With r2SCAN meta-GGA, we obtain for TiPdCl6 (I2_12_12_1, No. 24) a magnetic moment of 0.00 μB per atom.

Calculations on TiZnSiO5 (Cc, No. 9) with DD-r²SCANH with spin-orbit coupling yield a theoretical band gap of 5.08 eV.

With r2SCAN meta-GGA, we obtain for ScCu12Bi10GdSr12S36(111) (Pm, No. 6) a surface energy of 0.54 J/m².

With r2SCAN meta-GGA, we obtain for Ni2Pr2I (P6_3/mmc, No. 194) (remark: 4f moments left out; the magnetic order is undecided) a magnetic moment of 0.10 μB per atom.

Calculations on InCs2O2 (Ibam, No. 72) with r²SCAN+rVV10 yield a density of 5.41 g/cm³, an energy above competing phases of 281 meV/atom, a cohesive energy of 3.21 eV/atom and a states at Fermi level of 0.16 per eV per atom.

With r2SCAN meta-GGA, we obtain for Pd2RuTi2(107) (I4/mmm, No. 139) a work function of 4.33 eV.

Calculations on HfMn2 (P63/mmc) with r2SCAN meta-GGA yield a shear modulus of 91 GPa and a Young's modulus of 205 GPa.

Calculations on the (311) surface of PoO2 (Fm-3m) with r²SCAN+rVV10 (remark: perhaps lowered by a distortion) yield a surface energy of 0.81 J/m².

Calculations on Pt4Ag3Au5 (P-62m) with DFT (PBEsol) yield a density of 17.87 g/cm³, an energy above competing phases of 52 meV/atom and a states at Fermi level of 0.43 per eV per atom.

Calculations on GaIrMn(10-12) (P6_3/mmc, No. 194) with r2SCAN meta-GGA yield a work function of 4.58 eV.

With r2SCAN meta-GGA, we obtain for CuRa4AsS3 (P4/nmm, No. 129) a bulk modulus of 40 GPa.

With r2SCAN meta-GGA, we obtain for PtInSb (F-43m) a volume of 22.6 Å³ per atom.